Simulation summary

1. ordered MoGe0.5Si1.5 [Amm2, orthorhombic]: PET-MAD-S 1.6 (machine-learned potential) volume per atom 13.7 Å³/atom
2. PdPtAgTa [I-4m2, tetragonal], constrained to the TaRhPtPd lattice: r²SCAN+SOC N(E) within ~0.2 eV of E_F 0.861 states/eV per atom, Fermi velocity averaged over the Fermi surface 2.416 10⁵ m/s
3. ZnMnLa6N2 [I4/mmm, tetragonal]: DFT (PBEsol) formation energy -0.54 eV per atom
4. MgCO3 [P321, trigonal], +2% uniaxial strain parallel to [0001]: B1WC theoretical minimum direct band gap 6.900 eV